First-principles data

[r²SCAN] ruthenium (space group No. 194), Ti_Ru + C_i defect complex, separated by 2.07 Å, 4 host atoms adjacent to both, 5 Ru around C, 96-site supercell: shortest C-Ru interatomic distance = 1.97 Å